Computed values

amorphous HfO₂ with 6.7 OH/nm², reaction O-[C5H10F3Si]* + Hf(NMe2)4 → O-Hf(NMe2)3* + [C5H10F3Si]NMe2 (Hf(NMe2)4 = tetrakis(dimethylamido)hafnium) at a full inhibitor layer of (dimethylamino)dimethyl(3,3,3-trifluoropropyl)silane (bound by SiMe2(C2H4CF3)(NMe2) + H* → SiC5H10F3* + C2H7N; 1.7 per nm²), 1.19 nm² of surface per supercell
functional: r2SCAN+rVV10
remark: an unconfirmed saddle; one patch of a glass that a learned potential made; other bonds change too
Si–N distance of the forming or breaking bond in the activated complex: 2.36 Å
Hf–O distance of the forming or breaking bond in the activated complex: 2.14 Å
Si–O distance of the forming or breaking bond in the activated complex: 1.81 Å
Hf–N distance of the forming or breaking bond in the activated complex: 2.15 Å

amorphous SiO₂ with 4.1 OH/nm², reaction O-[C10H23Si]* + HfCp(NMe2)3 → O-Hf(C5H5)(NMe2)2* + [C10H23Si]NMe2 (HfCp(NMe2)3 = (cyclopentadienyl)tris(dimethylamido)hafnium) at a full inhibitor layer of (dimethylamino)dimethyl(octyl)silane (bound by SiMe2(nOct)(NMe2) + H* → SiC10H23* + C2H7N; 2.8 per nm²), less one molecule per cell,, 1.45 nm² of surface per supercell
functional: r2SCAN+rVV10
remark: one patch of a glass that a learned potential made; the reference layer relaxed to a lower form; the slab has a lower form
Si–N distance of the forming or breaking bond in the activated complex: 1.99 Å
Hf–O distance of the forming or breaking bond in the activated complex: 2.70 Å
Si–O distance of the forming or breaking bond in the activated complex: 1.92 Å
Hf–N distance of the forming or breaking bond in the activated complex: 2.27 Å

pristine Ru(0001), reaction [C6H6N]* + Si(OH)(OtBu)3 → OH* + [C6H6N]Si(OtBu)3* (Si(OH)(OtBu)3 = tris(tert-butoxy)(hydroxy)silane) at a full inhibitor layer of aniline (bound by aniline → C6H6N* + ½ H2; 1.9 per nm²), 1.57 nm² of surface per supercell
functional: r2SCAN+rVV10
remark: an unconfirmed saddle
Si–N distance of the forming or breaking bond in the activated complex: 1.82 Å
Si–O distance of the forming or breaking bond in the activated complex: 2.31 Å
O–Ru distance of the forming or breaking bond in the activated complex: 2.11 Å

pristine Mo(110), reaction Si(NCO)4 → Si(NCO)3* + NCO* at a full inhibitor layer of aniline (bound by aniline → C6H6N* + ½ H2; 2.6 per nm²), less one molecule per cell,, 1.54 nm² of surface per supercell
functional: r2SCAN+rVV10
Si–N distance of the forming or breaking bond in the activated complex: 1.99 Å
Si–Mo distance of the forming or breaking bond in the activated complex: 2.45 Å
N–Mo distance of the forming or breaking bond in the activated complex: 2.53 Å